Computed values

gas-phase reaction AlH2(EtCp) → AlH(EtCp) + H | a collision-limit estimate on ωB97M(2)//PBE0-D3(BJ) with Lindemann falloff (remark: not checked against measurements) | common logarithm of an upper bound to k in s⁻¹ at 300 °C, N2 bath gas at 100 Pa: -14.1
4-atom Cu cluster on Si(100)-(2×1):H with one H on each dimer atom, no chemical reaction with the support | r²SCAN+rVV10 (remark: this method missed its lab check; an atom lies within the surface; rests on an intact structure that is metastable against reacting with the surface; the flat form isn't level) | energy of the heaped or upright form less the flat-lying form: 0.18 eV
F/GaN(10-10) (single adatom, bare surface) | r²SCAN+rVV10 | distance to the closest Ga atom at the energetically most favorable site: 1.76 Å | height above the topmost atom of the clean surface at the most stable adsorption site: 1.77 Å | Bader charge at the most stable site: -0.75 e | abs(μ_spin) on the adatom (Hirshfeld, lowest site): 0.01 μ_B
silicon oxycarbide (amorphous, 9 at% C, 0 at% H, model formula Si42C10O64), reaction Si-C + HF → Si-F + H-C of one molecule with one Si-C bond, at one 2.05 Å Si–C bond selected for a low transition-state energy, attacked Si coordinated by 2 O and 2 C, leaving C by 4 Si at 100°, 101° and 113° to that bond | transition-state theory on r²SCAN+rVV10 (remark: not checked against measurements; the glass is a bond-switching model; no tunnelling or back reaction) | log10 of the frequency factor in s⁻¹ at 900 °C, zero-point term included: 12.0
amorphous SiO2 network averaging 1/6 OH group per Si atom (model stoichiometry Si36O75H6), one Xe atom | transition-state theory on r²SCAN on r²SCAN+rVV10 geometries (remark: not checked against measurements; the glass is a bond-switching model; uncertain by an order of magnitude or more; a real film may be far more permeable) | 5-cell median of log₁₀ permeability at 25 °C in the dilute limit, with permeability in mol·m/(m²·s·Pa): -51.9 | 5-cell median of log₁₀ permeability at 200 °C in the dilute limit, with permeability in mol·m/(m²·s·Pa): -37.9 | 5-cell median of log₁₀ permeability at 400 °C in the dilute limit, with permeability in mol·m/(m²·s·Pa): -30.8
oxygen vacancy near the a-Al2O3/a-InGaZn4O7 interface, 1.0 Å from interface 1 on the amorphous InGaZn4O7 side | r2SCAN (remark: one site in one model; one charge is only metastable; the glass itself may hold the carrier; a lower structure may be missing; the same calculation in HSE06 missed its lab check) | Fermi level above the amorphous InGaZn4O7 VBM at which charge states +2 and +1 have equal formation energy: 2.24 eV | Fermi level above the amorphous InGaZn4O7 VBM at which charge states +2 and 0 have equal formation energy: 1.68 eV
titanium(IV) carbide (TiC) [No. 225], random substitution of carbon by hydrogen, 6% of C sites, equivalent to 2.9 per 100 total lattice sites | PBEsol | shortest H–H distance: 2.96 Å | shortest H–C distance: 2.96 Å | shortest H–Ti distance: 2.06 Å | shortest C–C distance: 2.99 Å | shortest C–Ti distance: 2.02 Å | shortest Ti–Ti distance: 2.91 Å
polar orthorhombic (Pca21) ZrO2 with Ta on 3.12% of the cation sites and N on 1.56% of the anion sites, stress-free, one quasi-random Zr31TaO63N cell | HSE06 on r²SCAN+rVV10 geometries (remark: not checked against measurements) | calculated band gap E_g (counting any defect levels): 4.91 eV
hafnium zirconate (HfZrO4) [No. 7], substitutional Ti on the Hf site, ordered alloy, ground-state structure in each charge state | HSE06 (remark: not checked against measurements) | relaxation volume (charge state -1, electron reservoir at the VBM): -0.8 Å³ | relaxation volume (charge state -1, electron reservoir at the CBM): -2.5 Å³
bare monoclinic HfO2(001), surface Hf atom (bonded to 4 O, and to Br of the adsorbate; 0.8 Å below the adsorbate-free surface's top heavy atom) beside reacted HBr (split into Br (on Hf) and H (on O)), coverage 0.95 per nm² | PBEsol ΔSCF on r²SCAN+rVV10 geometries (remark: its lab check passed, but had no case like this; the surface is metastable, as it has a lower form; its calibration, in a metal, may not carry over; other products may be lower; less sure for a transition metal in a compound) | Hf 4f7/2 binding energy (referenced to the vacuum level of the adsorbate-free surface, calibrated to one measured line): 21.72 eV
the reaction C2H6* → 2 CH3* on Si-terminated NbSi2(10-12) | harmonic transition-state theory on r²SCAN+rVV10//rev-vdW-DF2 (remark: the same calculation in rev-vdW-DF2 missed its lab check on barriers) | base-10 logarithm of the forward reaction rate constant in s⁻¹ at 200 °C: -10.1 | base-10 logarithm of the forward reaction rate constant in s⁻¹ at 300 °C: -6.3 | base-10 logarithm of the forward reaction rate constant in s⁻¹ at 400 °C: -3.5 | log10(k_rev/s⁻¹) at 300 °C, per site at unit coverages: -12.8 | log10 of the reactive sticking coefficient at 300 °C: -18.3
zirconium(IV) oxide (ZrO2) [No. 137], substitutional La on the Zr site, atoms exchanged with reservoirs of the pure elements | r²SCAN with HSE06 band edges (remark: not checked against measurements) | formation energy with the Fermi level at midgap: 1.72 eV | favoured charge state with the Fermi energy at the middle of the band gap: -1 e
gas-phase reaction Si(CH3)3(N(CH3)2) + SiH(NH2)3 → SiH(CH3)3 + Si(NH2)3(N(CH3)2), second reactant: a molecular model of a hydride on nitride; surface modeled: silicon nitride | ωB97X-D3(BJ) | distance between the newly bonded Si and H atoms in the first product: 1.49 Å | Mayer bond order (MBO) of the newly formed Si–H bond in the first product: 0.94 | Hirshfeld charge of Si in the first product: 0.36 e | interatomic distance R(Si-N) of the newly created bond in the second product: 1.72 Å | Mayer bond order of the new Si-N bond in the second product: 1.11 | charge on the silicon centre in the second product by Hirshfeld partitioning: 0.47 e
wurtzite AlN with B on 8.33% of the cation sites and Lu on 8.33% of the cation sites, stress-free, one quasi-random Al40B4Lu4N48 cell | HSE06 (remark: this method missed its lab check) | calculated band gap E_g (counting any defect levels): 4.90 eV
hexagonal boron nitride, substitutional Ir on the B site | r²SCAN+rVV10 with HSE06 band edges | zero-phonon line energy E_ZPL for capture of a hole by the defect with charge -1: 3.80 eV | reorganisation energy λ for hole capture by a centre of charge -1: 0.63 eV | mean phonon energy of the q → q + 1 hole-capture transition with q = -1: 94 meV | lower limit on the Huang–Rhys factor for hole capture by a center of charge -1: 6.7 | ΔE_b (classical, nonradiative hole capture, q = -1): 3.94 eV | emission linewidth at 300 K for hole capture by the -1 charge state: 0.59 eV
amorphous oxide of In and Zn in the atomic ratio 1:2, O atom (bonded to 2 In and 2 Zn; 3.05 Å from the defect) at an O vacancy holding two H (charge +2; as one H on metal and a hydroxyl; the missing O was bonded to 2 In and 2 Zn; nearest metals Zn at 1.9 Å, In at 2.0 Å, In at 2.3 Å, Zn at 3.0 Å and Zn at 3.5 Å) | HSE06 on r²SCAN geometries (remark: such values missed their lab check; a learned potential made the glass) | ¹⁷O quadrupolar coupling constant C_Q: 2.31 MHz
ZrO2 (amorphous) between the (111) faces of two platinum electrodes, model's only Zr atom bonded to four O and two Pt in the amorphous ZrO2 in a stack | PBEsol on r²SCAN geometries (remark: atoms' shifts narrowly missed their lab check; one small model of the interface; the shift's zero is unsure by a few tenths of an eV) | initial-state Zr 3d binding-energy shift (relative to the mean line 3 to 5.5 Å from the metal in the amorphous ZrO2): -0.27 eV
free-standing (100) film of 4 cation layers cut from body-centred tetragonal (P42/mnm) ZnO, Miller indices referred to a 5.5 × 5.5 × 3.3 Å cell, clean surface | r²SCAN on r²SCAN+rVV10 geometries (remark: not checked against measurements) | γ_surf (mean of both faces): 0.77 J/m^2 | excess energy over wurtzite bulk (P63mc): 279.5 meV per cation | energy of the crystal that it was cut from relative to the bulk wurtzite (P63mc) phase: 65.5 meV per cation | vacuum-level difference ΔE_vac between the two sides (absolute value): 0.01 eV
H absorbed interstitially just under the (110) surface of Cu, 1.8 H nm⁻², minimum-energy site for 2.15 Å ≤ depth ≤ 4.3 Å | rev-vdW-DF2 | largest atomic displacement in the host lattice: 0.06 Å | elastic energy of the host crystal: 0.06 eV
gas-phase reaction TaEt5 + HF → TaEt4F + C2H6 | ωB97M-V//PBE0-D3(BJ) (remark: not checked against measurements; the reactants first form a complex; the barrier from the reactants' complex may be much higher) | single-step enthalpy barrier at 298 K from separated reactants: -11.9 kJ mol⁻¹ | one-step Gibbs free energy barrier at 298 K and 1 bar relative to the separated reactants: 34 kJ mol⁻¹ | one-step Gibbs free energy barrier at 500 K and 1 bar relative to the separated reactants: 66 kJ mol⁻¹ | one-step Gibbs free energy barrier at 700 K and 1 bar relative to the separated reactants: 98 kJ mol⁻¹
SiMe3(NEt2) adsorbed on β-Si3N4(0001) with 6.0 F and 6.0 NH per nm², coverage 0.67 × 10¹⁴ cm⁻², molecular state | r²SCAN+rVV10 | Q_Bader(adsorbate), net: 0.04 e | adsorption-induced vacuum level shift: -0.08 eV
the gas-phase reaction Al(NMe2)3 + H2O → Al(NMe2)2(OH) + HNMe2 | transition-state theory on PBE0-D3(BJ) (remark: not checked against measurements; the saddle lies below the separated products; the reactants first form a complex; the barrier from the reactants' complex may be much higher; at the collision or kT/h limit) | log10(k′/s⁻¹), with k′ the pseudo-first-order rate constant at 100 Pa co-reactant and 300 °C: 6.9
the gas-phase reaction CoCl2(tmeda) + H2 → CoHCl(tmeda) + HCl, tmeda: tetramethylethylenediamine | PBE0-D3(BJ)//ωB97M-V (remark: not checked against measurements; the saddle lies below the separated products; oxidative addition wasn't searched) | single-step enthalpy barrier at 298 K from separated reactants: 103.8 kJ mol⁻¹
4H-carborundum, substitutional Cd on the Si site, at a hexagonal (h) Si lattice site, total spin moment 3 μB in the +1 charge state and 2 μB in the 0 charge state | HSE06 | configuration-coordinate difference ΔQ between the q = +1 and q = 0 equilibrium geometries: 0.81 amu^½ Å | max. atomic displacement, +1/0: 0.05 Å
gas-phase dissociation AlCl2(NMe2)⁻ → AlCl(NMe2) + Cl⁻ | ωB97M-V//ωB97X-D3(BJ) (remark: not checked against measurements) | D(0 K): 2.20 eV
initially bare Ge(100), with buckled dimers (p(2×2)), after adsorbing 6.3 HF per nm², removal of one surface atom as GeF2(g), 1.28 nm² cell | r²SCAN+rVV10 (remark: not checked against measurements; a rebuilt layer, which a real surface needn't reach; an upper bound) | ΔE_removal at the most favorable site found, with any ligands drawn from the surface: 2.50 eV
amorphous SiO2 surface bearing 4.1 OH groups per nm², (1-ethyl-1,4-cyclohexadiene)(ethylbenzene)ruthenium adsorbed on a full inhibitor layer of bis(dimethylamino)dimethylsilane (bound by SiMe2(NMe2)2 + H* → SiC4H12N* + C2H7N; 2.1 per nm²), 1.45 nm² supercell | optB88-vdW//r²SCAN+rVV10 (remark: not checked against measurements; one patch of a glass that a learned potential made; the slab has a lower form) | ΔE_ads for the molecularly adsorbed state (negative = stable): -1.21 eV
β-Ga2O3 (space group C2/m) doped with 1.6×10²¹ cm⁻³ Sb (4.17% substitution on the Ga sublattice), neutral dopant in a periodic supercell, site coordinated by 6 O, undoped r2SCAN lattice parameters, C_s site symmetry, without SOC | HSE06 on r²SCAN geometries (remark: not checked against measurements) | calculated bandgap of the undoped material: 4.149 eV
the aqueous reaction CH3C(O)OOH + GeF(OH)2(SiH3) → CH3COOH + GeF(OH)2(OSiH3), undissociated molecules at 1 mol/L in pure water, no explicit solvent | ωB97M-V/SMD//B3LYP-D4 (remark: checked against only a few measurements) | ΔG at 25 °C: -434.4 kJ mol⁻¹ | electronic reaction energy ΔE: -438.1 kJ mol⁻¹
zb-ZnO:Ca with Ca on 8.33% of cation sites, relaxed lattice parameters and positions (zero stress), one Zn44Ca4O48 SQS, no configurational averaging | r2SCAN (remark: not checked against measurements) | a-axis lattice parameter: 4.601 Å
single lithium adatom on suspended monolayer GaS without defects | RPBE on r²SCAN+rVV10 geometries (remark: the same calculation in r2SCAN+rVV10 missed its lab check) | E_b at the lowest-energy site, relative to the free atom (positive = bound): 0.95 eV | ΔE_TS for atom permeation, referenced to the gas-phase atom: 0.23 eV
H-transfer step from adsorbed CH3CH2C(O)CHCCHC to the Ir(211) surface, CH3CH2C(O)CHCCHC* → CH3CH2C(O)CHCCC* + H* | harmonic transition-state theory on rev-vdW-DF2 (remark: this method missed its lab check on barriers) | base-10 logarithm of the forward reaction rate constant in s⁻¹ at 200 °C: 4.3 | base-10 logarithm of the forward reaction rate constant in s⁻¹ at 300 °C: 6.0 | base-10 logarithm of the forward reaction rate constant in s⁻¹ at 400 °C: 7.2 | log10(k_rev/s⁻¹) at 300 °C, per site at unit coverages: 5.7